With r2SCAN, we obtain for AgAuF₆ (#149) a single-axis rms displacement u_rms (Ag, 298 K) of 0.112 Å, a single-axis rms displacement u_rms (Au, 298 K) of 0.109 Å and a single-axis rms displacement u_rms (F, 298 K) of 0.162 Å.

With r2SCAN, we obtain for the 197Au Mössbauer spectrum of Rh2AuIn2 (P4/mbm) a QS(Au) of 1.70 mm/s, a zz component of the Au electric-field-gradient tensor in its principal axis system of 16.0 ×10²¹ V/m² and an asymmetry parameter η of the Au EFG tensor of 0.00.

Calculations on a substitutional Mn impurity at the Zn site in Ba₂ZnSi₂O₇ (#15) (in the growth that favours it most) with r²SCAN with HSE06 band edges (remark: further charges may be stable) yield a formation energy (EF = Eg/2) of 0.08 eV.

Calculations on Sr₃Fe₂TiO₉ (#164) with r2SCAN yield a Curie temperature TC of 291 K.

With r²SCAN+SOC, we obtain for Fe₂Co₃Zn (#65) a MAE per unit volume of 0.16 MJ/m³, a magneto-crystalline anisotropy energy E_MCA of 0.014 meV per magnetic atom, an anisotropy field of 0.23 T, a magnetic hardness parameter κ of 0.25 and an upper limit of the energy product of 287 kJ/m³.

Calculations on Ba₃CaIr₂O₉ (#164) with r2SCAN yield an Ir quadrupolar coupling magnitude of 65.8 MHz and a highest NQR transition frequency for Ir of 32.9 MHz.

Calculations on BiCuF6 (Fm-3m) with r²SCAN+U yield a zz component of the Cu electric-field-gradient tensor in its principal axis system of 0.054 ×10²¹ V/m², a Cu quadrupolar coupling magnitude of 0.287 MHz, a highest NQR transition frequency for Cu of 0.144 MHz and a zz component of the F electric-field-gradient tensor in its principal axis system of 17.2 ×10²¹ V/m².

Calculations on TiVCu₄Zn₂ (#123) with r2SCAN yield a paramagnetic Curie temperature θp of -350 K.